Computed values

A neutral vacancy on the indium sublattice (VIn) in orthorhombic AsBInP (#25) (periodic cell with 32 atoms) was studied in HSE12s, where its density of states within about 0.4 eV of the Fermi level equals 0.130 states/eV per atom. cubic MoNb3 (#225) was studied in optB88-vdW, where its density of states within about 0.4 eV of the Fermi level equals 1.099 states/eV per atom. Neutral antisite palladium on the zirconium sublattice (PdZr) in tetragonal PdSi2Zr2 (#127) (periodic cell with 40 atoms) was studied in r²SCAN (remark: doubtful: the average over energy may be far from the value at the Fermi level itself, and can even change the other way), where its density of states within about 0.4 eV of the Fermi level equals 0.404 states/eV per atom. Neutral antisite strontium on the bismuth sublattice (SrBi) (4-fold site) in triclinic Bi2Pd2Sr (#2) (periodic cell with 30 atoms) was studied in PBEsol, where its density of states within about 0.4 eV of the Fermi level equals 0.462 states/eV per atom. Si substituting for As (site 1 of 2) in In8N3As5 (I-4m2) (1 in 10) was studied in r2SCAN+SOC, where its density of states within about 0.4 eV of the Fermi level equals 0.200 states/eV per atom. Fe substituting for Rh in NbRhCu4 (F-43m) (1 in 4) was studied in OFR2, where its density of states within about 0.4 eV of the Fermi level equals 0.504 states/eV per atom, its spin polarisation near the Fermi level equals -13.71 %, its net spin moment of the cell equals 0.852 μB and its largest spin moment on one atom equals 2.188 μB. tetragonal MoNb2Ru (#123) was studied in HSE06, where its density of states within about 0.4 eV of the Fermi level equals 0.316 states/eV per atom. cubic In7Mg (#225) was studied in PBEsol (remark: doubtful), where its density of states within about 0.4 eV of the Fermi level equals 0.513 states/eV per atom.